Computed values

Q: What does r2SCAN give for HfTiZrNi₄Sb₄ (I4̄, #82) (remark: doubtful)?
A: The directionally averaged hole effective mass (harmonic mean) is 0.700 m_e.

Q: What does PBEsol give for SnHf₂SiO₈ (C2/m, #12)?
A: The directionally averaged hole effective mass (harmonic mean) is 1.957 m_e, the G_H is 112.6 GPa, the E_Hill is 288.2 GPa, the Poisson's ratio (Hill) is 0.280 and the longitudinal acoustic velocity (polycrystalline average) is 6.861 km/s.

Task: estimate the r2SCAN result for CuAu-ordered GaAlN2 (P-4m2) (at 12 GPa).
Answer: directionally averaged hole effective mass (harmonic mean) 0.574 m_e

Q: What does vdW-DF-C09 give for As₄S₅ (tetraarsenic pentasulfide) (P2₁, #4) (remark: doubtful)?
A: The directionally averaged hole effective mass (harmonic mean) is 1.305 m_e.

Task: estimate the PBEsol result for Mg₂Sn₂PAs₃ (C2, #5).
Answer: directionally averaged hole effective mass (harmonic mean) 0.151 m_e, G_H 22.47 GPa, E_Hill 59.09 GPa, Poisson's ratio (Hill) 0.315, longitudinal acoustic velocity (polycrystalline average) 4.450 km/s and v_t (polycrystal) 2.314 km/s

Q: What does rev-vdW-DF2 give for Ba₂ZnAsSb (P2₁/m, #11) (remark: doubtful: the gap is so narrow that the bands may be inverted)?
A: The directionally averaged hole effective mass (harmonic mean) is 0.134 m_e.

Q: What does MVS give for PbHgSSe (P3m1, #156)?
A: The directionally averaged hole effective mass (harmonic mean) is 0.826 m_e.

Task: estimate the PBEsol result for InZrF₅ (Imm2, #44) (remark: doubtful).
Answer: directionally averaged hole effective mass (harmonic mean) 1.371 m_e

Task: estimate the r2SCAN result for K₂AuCuS₂ (C2/m, #12) (remark: doubtful).
Answer: directionally averaged hole effective mass (harmonic mean) 0.436 m_e

Task: estimate the MS-B86bl result for InAl₂P₂Sb (Cm, #8) (remark: doubtful).
Answer: directionally averaged hole effective mass (harmonic mean) 0.244 m_e

Task: estimate the SCAN+rVV10 result for Cd₄ZnSTe₄ (R3m, #160).
Answer: directionally averaged hole effective mass (harmonic mean) 0.203 m_e

Q: What does optB88-vdW give for Mg₂Cd₂Zn₂Se₅S (C2, #5)?
A: The directionally averaged hole effective mass (harmonic mean) is 0.332 m_e.

Q: What does HSE06 give for Ba₂HFI₂ (P4̄m2, #115) (remark: doubtful)?
A: The directionally averaged hole effective mass (harmonic mean) is 1.532 m_e.

Task: estimate the BLYP result for CaZn3O4 (P-4m2).
Answer: directionally averaged hole effective mass (harmonic mean) 1.912 m_e, G_H 33.14 GPa, E_Hill 91.38 GPa, c11 189.9 GPa and c12 72.73 GPa

Task: estimate the r2SCAN result for Al₄PAs₃ (R3m, #160).
Answer: directionally averaged hole effective mass (harmonic mean) 0.305 m_e

Task: estimate the r2SCAN result for In₃Ga₂AlAs₆ (P3m1, #156).
Answer: directionally averaged hole effective mass (harmonic mean) 0.112 m_e

Q: What does r2SCAN give for Cs₂InCl₅ (I4mm, #107) (remark: doubtful)?
A: The directionally averaged hole effective mass (harmonic mean) is 2.880 m_e.

Q: What does r2SCAN+D3(BJ)-ATM give for Ag2Zn2AlInSe6 (P1)?
A: The directionally averaged hole effective mass (harmonic mean) is 0.904 m_e and the mixing energy relative to AgZnInSe₃ and AgZnAlSe₃ in the Cm structure is 1.354 meV/atom.

Q: What does r2SCAN+D3(BJ) give for ZnCdN₄F₄ (C2/m, #12) (remark: doubtful)?
A: The directionally averaged hole effective mass (harmonic mean) is 3.624 m_e.

Q: What does PBEsol give for Fr2AgGaF6 (Fm-3m) (remark: doubtful)?
A: The directionally averaged hole effective mass (harmonic mean) is 2.255 m_e.

Task: estimate the PBEsol result for Na5CuO2Te (P4/mmm).
Answer: directionally averaged hole effective mass (harmonic mean) 1.189 m_e, G_H 15.90 GPa, E_Hill 41.33 GPa, c11 62.71 GPa and c12 12.41 GPa

Q: What does PBEsol give for HfGeSi₂O₈ (Immm, #71)?
A: The directionally averaged hole effective mass (harmonic mean) is 1.534 m_e, the G_H is 135.8 GPa, the E_Hill is 345.2 GPa, the Poisson's ratio (Hill) is 0.271 and the longitudinal acoustic velocity (polycrystalline average) is 8.231 km/s.

Q: What does vdW-DF3-opt2 give for Ca₂Au₂SeTeF₂ (P4mm, #99) (remark: doubtful: the gap is so narrow that the bands may be inverted)?
A: The directionally averaged hole effective mass (harmonic mean) is 0.829 m_e.

Q: What does r2SCAN give for AlAsO₄ (aluminum arsenate) (Cmmm, #65)?
A: The directionally averaged hole effective mass (harmonic mean) is 1.269 m_e and the total energy with respect to the I4̄ structure is -25.14 meV/atom.

Q: What does PBEsol give for CsNaMg₂P₂ (P4mm, #99)?
A: The directionally averaged hole effective mass (harmonic mean) is 0.678 m_e, the G_H is 13.22 GPa, the E_Hill is 33.40 GPa, the c11 is 70.89 GPa and the c12 is 3.99 GPa.

Q: What does LDA give for InGaAl3P5 (R3m)?
A: The directionally averaged hole effective mass (harmonic mean) is 0.318 m_e.

Task: estimate the MGGAC result for Mg₂CdZnO₄ (R3m, #160).
Answer: directionally averaged hole effective mass (harmonic mean) 1.184 m_e

Task: estimate the r2SCAN+D3(BJ) result for Ga4Te3Se (Pm).
Answer: directionally averaged hole effective mass (harmonic mean) 0.274 m_e, G_H 17.27 GPa, E_Hill 42.69 GPa, highest Gamma-point phonon wavenumber of the calculated cell 297.5 1/cm, mixing energy relative to GaSe and GaTe in the R3m structure 15.15 meV/atom and Poisson's ratio (Hill) 0.236

Task: estimate the LDA+U result for FeOsC₈O₈ (C2/m, #12).
Answer: directionally averaged hole effective mass (harmonic mean) 3.632 m_e

Task: estimate the PBEsol result for CaCdO2 (R-3m).
Answer: directionally averaged hole effective mass (harmonic mean) 0.771 m_e, G_H 55.92 GPa, E_Hill 146.5 GPa, c11 218.5 GPa and c12 92.62 GPa

Task: estimate the r2SCAN result for Pt₂IBr₃ (P1, #1) (remark: doubtful).
Answer: directionally averaged hole effective mass (harmonic mean) 2.421 m_e

Task: estimate the r2SCAN result for BaTiNb₂O₈ (P3̄m1, #164) (remark: doubtful).
Answer: directionally averaged hole effective mass (harmonic mean) 3.663 m_e